Calculated properties

DFT-LDA run on CuIn2 [I4/mmm] (remark: doubtful: it includes the strain energy of another functional's geometry) finished: formation energy = 0.10 eV/atom
r2SCAN meta-GGA run on Cd5S3Se2 [R3m] finished: formation energy = -0.77 eV/atom